Calculated properties

- clean NiSi(010) slab (Miller indices referred to the Pnma cell with b shortest), O atom (bonded to O, and to Si of the surface; one of 2 alike) of intact adsorbed O3, coverage 0.89 per nm²: r2SCAN on r2SCAN+rVV10 geometries (remark: the thin slab distorts; the surface is metastable, as it has a lower form; at best metastable, as a reacted form is lower) Bader charge of O (ground state) -0.81 e, Bader charge of O (with the core hole, counting its charge) -0.56 e, adsorbate's gain of Bader electrons with the core hole (which overstates the charge transfer) 0.69, range of the initial-state O 1s shifts over the like atoms (highest less lowest) 0.10 eV
- the aqueous cleavage of the Ge-O bond of Ge(OH)3-OSiH3 (a cluster model of SiGe's oxide) by acetic acid, 3 further explicit waters, etchant at 1 mol/L, associative path: ωB97M-V/SMD//B3LYP-D4 (remark: this method missed its lab check) Gibbs energy barrier at 25 °C (largest rise from the reactants or any minimum reached first) 53.2 kJ/mol, log10 of the Eyring rate per bond in s⁻¹ (25 °C, 1 mol/L of etchant) 3.5, log10 of the second-order Eyring rate constant per bond in L mol⁻¹ s⁻¹ (25 °C, dilute limit) 3.5
- Co at the Σ13 (431)[-111] symmetric tilt grain boundary in fcc Cu, one solute atom per 0.98 nm²: r²SCAN (remark: not checked against measurements) free-surface segregation energy from a substitutional site in bulk Cu (negative if bound) (solute at its most stable site on either fracture surface) -0.02 eV
- single Ru adatom on Co(0001) with 0.25 ML Ag substituted into the top layer: transition-state theory on r2SCAN+rVV10 with RPBE's prefactor (remark: not checked against measurements; the added element's arrangement is assumed) rate per path of hopping in the easiest direction (25 °C) 2.2e-05 s⁻¹, rate per path of hopping in the easiest direction (100 °C) 0.062 s⁻¹, rate per path of hopping in the easiest direction (250 °C) 530 s⁻¹, rate per path of hopping in the easiest direction (400 °C) 80000 s⁻¹
- gaseous Al(SiH3)3⁺, doublet, cation of: tris(silyl)aluminium: ωB97X-D3(BJ) shortest Al-Si distance (center to ligand) 2.437 Å, longest Al-Si distance (center to ligand) 2.548 Å, smallest Si-Al-Si angle 80 degrees, largest Si-Al-Si angle 141 degrees
- a 4-atom Co cluster on TiN(111), with a full layer of O in the places of the next N, lowest form found, unreacted with the surface: r2SCAN+rVV10 (remark: this method missed its lab check; rests on an intact structure that is metastable against reacting with the surface; an idealized termination) energy to detach one atom as an isolated adatom 0.67 eV
- Cl-covered Pt(111) at a coverage of 7.5 Cl atoms/nm², starting from the clean surface, removal of one surface atom as PtCl(g), 0.80 nm² cell: RPBE//r2SCAN+rVV10 (remark: not checked against measurements; an upper bound) removal energy (at the easiest site found, with any ligands taken from the surface) 3.43 eV
- calcium fluoride [Fm-3m], Ti_i defect: HSE distance from the Ti atom to its nearest neighbour, F (charge +2) 2.19 Å, distance from the Ti atom to its nearest neighbour, F (charge +1) 2.27 Å, distance from the Ti atom to its nearest neighbour, F (charge 0) 2.32 Å
- ZnO:Zr (P63mc, [Zr] = 2.6×10²¹ cm⁻³, 6.25% of Zn sites), periodic array of neutral dopants, at the undoped r2SCAN lattice, no spin-orbit coupling: HSE06 on r2SCAN geometries (remark: this method missed its lab check) calculated change in the band gap (undoped host with as many electrons in jellium) -0.489 eV, rise of the absorption edge (undoped host with as many electrons in jellium) 2.499 eV, optical effective mass (undoped host with as many electrons in jellium) 0.632 m_e, unscreened plasma energy (undoped host with as many electrons in jellium) 3.40 eV
- gas-phase reaction CrO2F2 → CrO2F + F: a collision-limit estimate on PBE0-D3(BJ) (remark: not checked against measurements) log10 of an upper bound on the high-pressure rate constant in s⁻¹ (200 °C) -26.2, log10 of an upper bound on the high-pressure rate constant in s⁻¹ (300 °C) -18.5, log10 of an upper bound on the high-pressure rate constant in s⁻¹ (400 °C) -13.1
- lone palladium adatom on suspended monolayer 1H-MoS2 with one Mo and three of its coordinating S atoms missing, cut from the upper surface: rev-vdW-DF2 on r2SCAN+rVV10 geometries (remark: not checked against measurements; assumes that the spin changes freely; leaving the opening costs more) barrier to pass through the sheet from where it lands (from above) 0.65 eV, barrier to pass through the sheet from where it lands (from below) 0.06 eV
- SiGe model cluster SiH(GeH3)F-GeH3 at the third transition state of its silicon–germanium bond cleavage by HF in aqueous medium, 3 further explicit waters, etchant at 1 mol/L, associative path; at this point: H transfer: ωB97M-V/SMD//B3LYP-D4 Si-Ge Wiberg bond order (bond to the leaving group) 0.04, intrinsic atomic orbital charge on the central Si 1.33 e, intrinsic atomic orbital charge on the leaving Ge -0.39 e
- methylated amorphous SiO2 as a model for SiOCH, with 2.8 Si–CH3 nm⁻² and 1.4 OH nm⁻², RuO4 adsorbed on a full inhibitor layer of methanesulfonic acid (bound by MeSO3H + OH* → CH3SO3* + H2O; 0.7 per nm²), 1.45 nm² cell: r2SCAN+rVV10 (remark: not checked against measurements; one patch of a glass that a learned potential made; the slab may have a lower form) molecular adsorption energy (negative if bound) -0.48 eV
- thermal ALD of Mo on Mo(321) using CpMo(CO)2(NO) followed by H2, doses: 10 Pa for 2 s then 100 Pa for 10 s, with 5 s purges: a mean-field microkinetic model on RPBE//rev-vdW-DF2 (worse than guessing on published processes) (remark: this model missed its lab check; every site acts as a step edge in the model; the model has no sink for the precursor's carbon, so any that stays limits growth; saturation is unsure, as dense layers rebuild the surface; no growth of Mo, with solid C favoured; that may be false, as this functional puts deposition too far uphill) net Mo growth per cycle (100 °C) 0.00 atoms/nm², net Mo growth per cycle (200 °C) 0.00 atoms/nm², net Mo growth per cycle (400 °C) 0.040 atoms/nm²
- an intermediate of the gas-phase abstraction NiCl2 + CH3 → NiCl + CH3Cl, doublet, with both the old and the new bonds: PW6B95-D3(BJ)//ωB97X-D3(BJ) (remark: not checked against measurements; spin-contaminated) enthalpy at 298 K relative to the separated reactants -101.2 kJ/mol
- reaction Cu(acac)2* → Cu(acac)* + acac* on Al-terminated θ-CuAl2(001) precovered with 10.9 O per nm², 1.83 nm² cell, acac: acetylacetonate: RPBE//rev-vdW-DF2 (remark: this method puts whole depositions too far uphill; the surface itself rearranges; the layer rearranges into a lower form than its reference; an adsorbed state may be short-lived; it may split as it lands; a bond is so stretched that an adsorbate may be little more than its pieces; the layer rearranges into a higher form than its reference, and a lower one may exist; the layer has a lower arrangement that the search missed) reaction energy (each species adsorbed separately) -0.77 eV
- threefold-coordinated Si atom bonded to two Si and one O, close to the interface of HfO2/SiO2 on Si(001), 0.5 Å into the Si from interface 4, the lower (001) face of Si against SiO2, total charge 0, reaction: Si-H + HCl → Si-Cl + H2: r²SCAN (remark: one path at one site in one model; not checked against measurements) energy of the initial state relative to the neutral passivated site alone and HCl in the gas -0.41 eV, energy of the transition state relative to the neutral passivated site alone and HCl in the gas 0.55 eV, energy of the final state relative to the neutral passivated site alone and HCl in the gas -0.71 eV, reaction energy from separated reactants to separated products -0.89 eV
- clean (110) surface of tungsten, Al atom (in C2H6Al; bonded to 2 C, and to 4 W of the surface) of the adsorbed product of the step AlMe3 → AlMe2* + Me*, coverage 0.88 per nm²: r2SCAN+rVV10 (remark: the product may have lower forms) shortest bond length Al-C 1.96 Å, longest bond length Al-C 2.12 Å, shortest bond length Al-W (to the surface) 2.70 Å, longest bond length Al-W (to the surface) 3.19 Å, height above the adsorbate-free surface's top heavy atom 2.1 Å
- CH2CHC adsorbed on Mo/N-terminated β-Mo2N(001): rev-vdW-DF2 (remark: this method missed its lab check; the program warned about an electronic state) formation energy (against CH4(g) and H2(g)) 2.12 eV
- intermediate of the gas-phase ligand exchange Ni(CH2CHCH2)Cp + AlI3 → NiCpI + Al(CH2CHCH2)I2, singlet, with both the old and the new bonds: ωB97M-V//ωB97X-D3(BJ) (remark: not checked against measurements) enthalpy at 298 K relative to the separated reactants -93.1 kJ/mol
- gaseous FeO2, name: iron dioxide: ωB97M-V without VV10//ωB97X-D3(BJ) (remark: not checked against measurements; a ground state's spin is unsure) mean static electronic polarizability 5.58 Å³
- ferroelectric lithium tantalate [R3c], Sn_Li defect: r²SCAN Bader charge of the Sn atom (defect charge +3) 2.58 e, Bader charge of the Sn atom (defect charge +1) 1.51 e
- amorphous Al2SiO5, reaction Si-O + HF → Si-F + H-O of one molecule with one Si-O bond, at one 1.7 Å bond picked as typical, with the attacked Si bonded to 4 O, and the leaving O to 2 Si and 1 Al at angles of 92° and 139° to the bond: rev-vdW-DF2 on r2SCAN+rVV10 geometries (remark: not checked against measurements; a learned potential made the glass; other bonds change too; the search is unsure in glasses with a metal; includes a lasting rearrangement of the glass) energy of the molecule beside the bond before it reacts (relative to the free gas and the empty glass) -0.29 eV
- SiCl3OC(CH3)(CHC(CH3)(O)) adsorption on Si-terminated NiSi2(111): rev-vdW-DF2 (remark: this method missed its lab check; a lower, chelated state may have been missed) adsorption energy (negative if bound) -1.64 eV, formation energy (against CH4(g), H2O(g), SiH4(g), HCl(g) and H2(g)) 0.87 eV